Relaxed structures from a DFT study of the step SiH2Cl2(g) → SiH2Cl* + Cl* (at two bonded surface atoms (bare Si and bare Ge)) on otherwise H-covered Si(110)

They can include metastable forms, forms that only their symmetry keeps from distorting, and reference structures, such as a clean host or a free molecule. Many lattices were held, and may come from another functional. Learned potentials proposed many of the starting structures, and made any amorphous part.

A slab (2 Cl, 1 Ge, 24 H and 60 Si atoms), relaxed in r2SCAN+rVV10 with the first 24 atoms held:
87
Lattice="11.5311 0 0 0 10.8716 0 0 0 22" pbc="T T F"
H 0 0.499 4.75
H 3.844 0.499 4.75
H 7.687 0.499 4.75
H 1.922 3.578 4.75
H 5.766 3.578 4.75
H 9.609 3.578 4.75
H 0 5.934 4.75
H 3.844 5.934 4.75
H 7.687 5.934 4.75
H 1.922 9.014 4.75
H 5.766 9.014 4.75
H 9.609 9.014 4.75
Si 0 1.359 5.967
Si 3.844 1.359 5.967
Si 7.687 1.359 5.967
Si 1.922 2.718 5.967
Si 5.766 2.718 5.967
Si 9.609 2.718 5.967
Si 0 6.795 5.967
Si 3.844 6.795 5.967
Si 7.687 6.795 5.967
Si 1.922 8.154 5.967
Si 5.766 8.154 5.967
Si 9.609 8.154 5.967
Si 0.002 0 7.878
Si 3.845 0.002 7.886
Si 1.926 4.077 7.88
Si 5.763 4.078 7.88
Si 9.607 4.079 7.875
Si 0 5.431 7.875
Si 3.844 5.437 7.883
Si 7.686 5.435 7.879
Si 1.924 9.514 7.875
Si 5.764 9.512 7.879
Si 9.608 9.516 7.876
Si 7.684 10.87 7.877
Si 0.002 1.371 9.787
Si 3.844 1.354 9.816
Si 7.682 1.362 9.79
Si 1.928 2.723 9.803
Si 5.76 2.72 9.801
Si 9.605 2.716 9.788
Si 3.845 6.792 9.808
Si 7.689 6.792 9.799
Si 11.528 6.794 9.787
Si 1.921 8.148 9.785
Si 5.767 8.149 9.795
Si 9.609 8.154 9.789
Si 0 0.019 11.702
Si 1.923 4.089 11.719
Si 5.763 4.086 11.72
Si 9.608 4.068 11.706
Si 7.694 5.433 11.722
Si 11.522 5.431 11.7
Si 1.906 9.516 11.691
Si 5.773 9.498 11.718
Si 9.617 9.527 11.696
Si 3.845 10.841 11.727
Si 7.686 10.87 11.701
Si 3.841 5.456 11.75
Si 7.712 1.349 13.622
Si 0.003 1.374 13.622
Si 1.907 2.735 13.632
Si 5.794 2.688 13.609
Si 9.614 2.712 13.623
Si 7.713 6.809 13.622
Si 11.512 6.798 13.599
Si 5.788 8.139 13.635
Si 1.879 8.157 13.592
Si 9.614 8.167 13.6
Ge 3.838 1.334 13.699
Si 3.824 6.85 13.657
H 0.007 0.492 14.829
H 7.708 0.472 14.828
H 9.606 3.587 14.833
H 11.515 5.938 14.821
H 1.776 9.045 14.788
H 5.863 9.035 14.826
H 9.624 9.033 14.818
H 1.902 3.597 14.851
H 3.764 6.001 14.88
H 7.782 5.972 14.851
Cl 5.795 3.907 15.301
Si 3.765 0.235 15.832
H 3.74 9.633 15.761
H 2.561 0.718 16.551
Cl 5.411 0.725 16.968

A slab (2 Cl, 1 Ge, 24 H and 60 Si atoms), relaxed in rev-vdW-DF2 with the first 24 atoms held:
87
Lattice="11.5311 0 0 0 10.8716 0 0 0 22" pbc="T T F"
H 0 0.499 4.75
H 3.844 0.499 4.75
H 7.687 0.499 4.75
H 1.922 3.578 4.75
H 5.766 3.578 4.75
H 9.609 3.578 4.75
H 0 5.934 4.75
H 3.844 5.934 4.75
H 7.687 5.934 4.75
H 1.922 9.014 4.75
H 5.766 9.014 4.75
H 9.609 9.014 4.75
Si 0 1.359 5.967
Si 3.844 1.359 5.967
Si 7.687 1.359 5.967
Si 1.922 2.718 5.967
Si 5.766 2.718 5.967
Si 9.609 2.718 5.967
Si 0 6.795 5.967
Si 3.844 6.795 5.967
Si 7.687 6.795 5.967
Si 1.922 8.154 5.967
Si 5.766 8.154 5.967
Si 9.609 8.154 5.967
Si 0.002 0.003 7.89
Si 3.845 0.005 7.898
Si 7.684 0.002 7.889
Si 1.926 4.074 7.892
Si 5.763 4.075 7.892
Si 9.607 4.076 7.888
Si 0 5.434 7.887
Si 3.844 5.44 7.896
Si 7.686 5.438 7.892
Si 1.924 9.511 7.887
Si 5.764 9.509 7.892
Si 9.609 9.514 7.888
Si 0.002 1.37 9.81
Si 3.844 1.352 9.84
Si 7.682 1.36 9.814
Si 1.928 2.725 9.826
Si 5.76 2.722 9.825
Si 9.605 2.718 9.812
Si 3.846 6.789 9.832
Si 7.69 6.79 9.822
Si 11.528 6.792 9.809
Si 1.921 8.15 9.807
Si 5.767 8.151 9.818
Si 9.61 8.157 9.812
Si 0.001 0.025 11.737
Si 7.686 0.002 11.736
Si 9.607 4.063 11.742
Si 11.521 5.434 11.733
Si 1.904 9.512 11.724
Si 9.618 9.525 11.731
Si 1.922 4.087 11.752
Si 5.764 4.085 11.756
Si 7.696 5.438 11.757
Si 3.84 5.46 11.786
Si 5.775 9.493 11.754
Si 3.845 10.841 11.76
Si 11.511 6.793 13.65
Si 1.878 8.161 13.641
Si 7.715 1.341 13.676
Si 0.003 1.371 13.674
Si 1.904 2.744 13.683
Si 5.797 2.687 13.657
Si 9.614 2.718 13.677
Si 3.823 6.846 13.71
Si 7.716 6.807 13.674
Si 5.789 8.142 13.687
Si 9.616 8.176 13.653
Ge 3.835 1.328 13.751
H 1.772 9.065 14.84
H 7.712 0.446 14.885
H 0.008 0.471 14.884
H 1.899 3.625 14.906
H 9.607 3.611 14.891
H 11.515 5.915 14.875
H 3.759 5.979 14.935
H 7.789 5.95 14.905
H 5.865 9.054 14.882
H 9.629 9.06 14.874
Cl 5.8 3.917 15.364
H 3.736 9.608 15.832
Si 3.761 0.222 15.898
H 2.553 0.717 16.63
Cl 5.427 0.72 17.034

A slab (2 Cl, 1 Ge, 24 H and 60 Si atoms), relaxed in PBEsol with the first 24 atoms held:
87
Lattice="11.5311 0 0 0 10.8716 0 0 0 22" pbc="T T F"
H 0 0.499 4.75
H 3.844 0.499 4.75
H 7.687 0.499 4.75
H 1.922 3.578 4.75
H 5.766 3.578 4.75
H 9.609 3.578 4.75
H 0 5.934 4.75
H 3.844 5.934 4.75
H 7.687 5.934 4.75
H 1.922 9.014 4.75
H 5.766 9.014 4.75
H 9.609 9.014 4.75
Si 0 1.359 5.967
Si 3.844 1.359 5.967
Si 7.687 1.359 5.967
Si 1.922 2.718 5.967
Si 5.766 2.718 5.967
Si 9.609 2.718 5.967
Si 0 6.795 5.967
Si 3.844 6.795 5.967
Si 7.687 6.795 5.967
Si 1.922 8.154 5.967
Si 5.766 8.154 5.967
Si 9.609 8.154 5.967
Si 0.002 0 7.878
Si 3.845 0.002 7.886
Si 7.684 -0.001 7.877
Si 1.925 4.077 7.88
Si 5.763 4.078 7.88
Si 9.607 4.079 7.875
Si 0.001 5.432 7.875
Si 3.844 5.437 7.882
Si 7.686 5.435 7.879
Si 1.924 9.514 7.875
Si 5.764 9.512 7.879
Si 9.608 9.516 7.876
Si 0.002 1.371 9.788
Si 3.844 1.354 9.816
Si 7.682 1.363 9.791
Si 1.928 2.723 9.802
Si 5.76 2.72 9.801
Si 9.605 2.716 9.788
Si 3.845 6.792 9.807
Si 7.689 6.792 9.799
Si 11.528 6.795 9.788
Si 1.922 8.148 9.785
Si 5.767 8.149 9.794
Si 9.609 8.155 9.79
Si 0 0.019 11.703
Si 7.685 0 11.703
Si 1.923 4.089 11.717
Si 5.763 4.088 11.72
Si 9.608 4.068 11.707
Si 7.695 5.435 11.723
Si 11.523 5.432 11.701
Si 3.841 5.456 11.748
Si 1.907 9.516 11.692
Si 5.773 9.497 11.718
Si 9.616 9.526 11.698
Si 3.846 10.842 11.726
Si 0.004 1.373 13.621
Si 7.712 1.35 13.625
Si 1.907 2.734 13.63
Si 5.795 2.692 13.611
Si 9.615 2.713 13.623
Si 7.711 6.809 13.626
Si 11.514 6.799 13.602
Si 5.786 8.141 13.635
Si 1.884 8.157 13.596
Si 9.614 8.166 13.604
Ge 3.839 1.335 13.698
Si 3.827 6.846 13.656
H 0.009 0.484 14.841
H 7.702 0.467 14.844
H 9.61 3.595 14.845
H 11.517 5.929 14.834
H 5.85 9.047 14.84
H 9.627 9.042 14.831
H 1.794 9.055 14.805
H 1.899 3.606 14.86
H 3.777 5.98 14.886
H 7.769 5.954 14.862
Cl 5.802 3.916 15.305
H 3.743 9.601 15.732
Si 3.763 0.22 15.822
H 2.546 0.699 16.554
Cl 5.409 0.709 16.97
